First-principles data

DyAl3, slab model of the (111) surface, about 7 Å thick, with Li for the outermost Dy by GGA-PBEsol -> work function 4.01 eV
Sr2Ta2O7 (C2/m, no. 12) by SevenNet-l3i5 (machine-learned potential) -> formation energy -3.00 eV per atom
TaMo3 (Fm-3m), (110) surface, 13.4 Å film by r²SCAN (remark: doubtful) -> density of states within about 0.2 eV of the Fermi level 0.622 states/eV per atom
GaAl2P2As (I-4m2, no. 119), Pb_Al, 25% Pb by r²SCAN -> lattice constant a 3.994 Å, lattice constant c 17.07 Å, mean distance from the doped site to its 4 nearest neighbours 2.720 Å, change in volume per atom 6.915 %
Pt3Ni4 (R-3m, no. 166) by GGA-PBEsol -> formation energy 0.07 eV per atom
AgSnSb (Pbca, no. 61) by PET-MAD-S 1.6 (machine-learned potential) -> elastic Debye temperature 135.6 K
Sr3Al11 (Immm, no. 71), neutral Va_Al (5-fold site), 42-atom cell, Al-rich by BEEF-vdW (remark: doubtful: it includes the strain energy of another functional's geometry) -> formation energy 0.90 eV
CrMnNi4 (Amm2, no. 38) by MEAM (force field) -> shear modulus (Hill average) 69.11 GPa, Young's modulus (Hill average) 183.6 GPa, highest zone-centre vibration of the computed cell 279.1 cm⁻¹, Poisson's ratio (Hill average) 0.328, longitudinal speed of sound in a polycrystal 5.696 km/s, transverse speed of sound in a polycrystal 2.881 km/s
Sr2NiPt3SiGe3 (P-4m2, no. 115) by PBEsol+DMFT -> largest lasting moment of a d shell in the paramagnet 0.129 μB, largest instantaneous moment of a d shell 1.002 μB, mass enhancement of the quasiparticles 1.112
Y2Al (Pnma, no. 62), (010) surface, 10.1 Å film by BEEF-vdW -> surface energy 1.21 J/m²
LaPtSiGe (Amm2) by r2SCAN+SOC -> density of states within about 0.4 eV of the Fermi level 0.340 states/eV per atom, energy of mixing from LaPtGe2 and LaPtSi2 in the Cmcm structure 9.363 meV/atom
Pt18Ge11As (Amm2, no. 38) by r²SCAN -> lattice constant a 7.552 Å, lattice constant b 10.56 Å, lattice constant c 12.24 Å
Ti4Co3IrGe4 (Pm, no. 6) by r²SCAN -> mean distance from Ir to its 12 nearest neighbours 2.715 Å, mean distance from Co to its 12 nearest neighbours 2.672 Å
Pd6Cu2Ge (P-62m, no. 189), (10-10) surface, 6.3 Å film by MACE-MPA-0 (machine-learned potential) -> surface energy 1.35 J/m²
FrCuO2 (Cmcm, no. 63) by r²SCAN -> volume 23.0 Å³ per atom
Nb2CrFe3 (P63/mmc), (10-10) surface, 8.3 Å film by GGA-PBEsol -> magnetic moment 0.55 μB per atom